Simulation summary

1. Ca<sub>2</sub>Y<sub>4</sub>Pt<sub>5</sub>Au (space group I4/mmm): revTPSS (remark: doubtful: it includes the strain energy of another functional's geometry) E<sub>mix</sub> (ref. CaY<sub>2</sub>Au<sub>3</sub> and CaY<sub>2</sub>Pt<sub>3</sub>, both P4/mmm) 9.468 meV/atom